First-principles data

The (10-10) facet of 2H-AlP (13.4 Å film) was studied in r2SCAN meta-GGA, where its ionization potential equals 5.91 eV.

A neutral V_N center (next to 2 Ge and 1 Si) in hexagonal Ge3Si3N8 (P-6, no. 174) (28-atom cell) was studied in DFT (PBE), where its average outward breathing displacement of the defect's nearest neighbours equals 0.131 Å and its maximum atomic displacement in the host lattice equals 0.811 Å.

Within DFT (PBE), the (1 1 0) facet of cubic HgTe (F-43m, no. 216) (9.2 Å film) (remark: doubtful: it includes the strain energy of another functional's geometry) is found to have a surface energy of 0.11 J/m^2.

Within PET-OMat-S (machine-learned potential), the (1 0 0) facet of tetragonal BaNi2As2 (I4/mmm, no. 139) (4.2 Å film) is found to have a surface energy of 0.54 J/m^2.